Calculated properties

According to PBEsol ΔSCF on r2SCAN+rVV10 geometries, a C atom (in a molecule with no bond to the surface; bonded to O and 2 C; one of 4 alike) of intact adsorbed Pd(acac)2 on (101) surface of α-cristobalite SiO₂ with a single-silanol density of 4.9 nm⁻² (surface concentration Γ = 0.61 nm⁻²) (remark: not checked against measurements) has a core-level C 1s binding-energy shift (relative to C bonded to O and 2 C in gaseous Pd(acac)2) of 0.58 eV. According to r2SCAN, O interface diffusion at the Cu(111) ∥ β-Si₃N₄(0001) CSL interface (9:1 coincidence cell, rotation angle 0°, Si₃N₄ strained by -0.3% and -0.3%) (remark: this method missed its lab check; an idealized interface) has an activation enthalpy of diffusion in the [1̄01] direction, including any defect formation enthalpy of 2.97 eV, an activation enthalpy of diffusion in the [12̄1] direction, including any defect formation enthalpy of 2.97 eV, an activation energy in the easiest direction minus the bulk value of 2.37 eV and a Qgb,min − Q_bulk + E_seg of -0.57 eV.